First-principles data

PET-OMat-S (machine-learned potential) gives Ga3Ni2Pt (space group P4/mmm, tetragonal) a heat of formation of -0.38 eV per atom.